Simulation summary

Within r2SCAN, rhombohedral InAsO3 (R3m) is found to have a ρ of 5.07 g/cm3, an E_hull (compound itself excluded from the hull) of 40 meV/atom and a cohesive energy (E_coh) of 4.28 eV/atom.
Within r2SCAN, orthorhombic divanadium hydride (C222) is found to have a ρ of 5.88 g/cm3, a cohesive energy (E_coh) of 4.08 eV/atom and a total DOS at the Fermi energy of 0.67 per eV per atom.
Within r2SCAN, PtRhO4 (Cmmm) is found to have a ρ of 9.42 g/cm3, an E_hull (compound itself excluded from the hull) of 14 meV/atom, a cohesive energy (E_coh) of 4.52 eV/atom and a total DOS at the Fermi energy of 0.39 per eV per atom.
Within r2SCAN+U, orthorhombic Ni7O8 (Cmmm) is found to have a ρ of 6.25 g/cm3 and a total DOS at the Fermi energy of 0.19 per eV per atom.
cubic RbLi2Sb (Fm-3m) was studied in r2SCAN+rVV10, where its ρ equals 3.67 g/cm3, its E_hull (compound itself excluded from the hull) equals 136 meV/atom and its cohesive energy (E_coh) equals 2.27 eV/atom.
tetragonal Ba5OTe4 (P4/nmm) was studied in r2SCAN, where its ρ equals 5.09 g/cm3, its E_hull (compound itself excluded from the hull) equals 6 meV/atom and its cohesive energy (E_coh) equals 4.47 eV/atom.
Within r2SCAN, tetragonal GdMgSn (I4/mmm) is found to have a ρ of 6.38 g/cm3, an E_hull (compound itself excluded from the hull) of -59 meV/atom, a cohesive energy (E_coh) of 3.65 eV/atom and a total DOS at the Fermi energy of 0.33 per eV per atom.
Within r2SCAN, TaBe2 (Fd-3m) is found to have a ρ of 9.59 g/cm3, an E_hull (compound itself excluded from the hull) of 30 meV/atom, a cohesive energy (E_coh) of 5.40 eV/atom and a total DOS at the Fermi energy of 0.41 per eV per atom. In experiments on it, the density is 9.79 g/cm³ (powder, pycnometry).
CsBaBi (P-62m) was studied in r2SCAN+rVV10, where its ρ equals 5.47 g/cm3, its E_hull (compound itself excluded from the hull) equals 85 meV/atom and its cohesive energy (E_coh) equals 2.70 eV/atom.
monoclinic germanium phosphide was studied in r2SCAN+D4, where its ρ equals 3.99 g/cm3 and its E_hull (compound itself excluded from the hull) equals -13 meV/atom. Experimentally, GeP (tetragonal high-pressure phase (distorted NaCl), quenched, I4mm) has a density of 4.9 g/cm³ (X-ray density).
rhombohedral NdMg3 (R-3m) was studied in PBE, where its ρ equals 3.40 g/cm3, its E_hull (compound itself excluded from the hull) equals 39 meV/atom and its total DOS at the Fermi energy equals 0.92 per eV per atom.
Within r2SCAN, NaZn2AlS4 (I-42m) is found to have a ρ of 3.05 g/cm3, an E_hull (compound itself excluded from the hull) of 52 meV/atom and a cohesive energy (E_coh) of 3.58 eV/atom.
Li8MnO6 (R-3) was studied in r2SCAN, where its ρ equals 2.89 g/cm3, its E_hull (compound itself excluded from the hull) equals 31 meV/atom and its cohesive energy (E_coh) equals 4.25 eV/atom.
cubic Fe4Co3Ge (Im-3m) was studied in r2SCAN, where its ρ equals 8.29 g/cm3, its E_hull (compound itself excluded from the hull) equals 119 meV/atom, its cohesive energy (E_coh) equals 4.65 eV/atom and its total DOS at the Fermi energy equals 0.82 per eV per atom.
monoclinic KBiP2Se6 (P21) was studied in r2SCAN+rVV10, where its ρ equals 4.82 g/cm3, its E_hull (compound itself excluded from the hull) equals -28 meV/atom and its cohesive energy (E_coh) equals 3.17 eV/atom.
orthorhombic RbKTiSe3 (Cmcm) was studied in r2SCAN+rVV10, where its ρ equals 3.28 g/cm3, its E_hull (compound itself excluded from the hull) equals 74 meV/atom and its cohesive energy (E_coh) equals 3.84 eV/atom.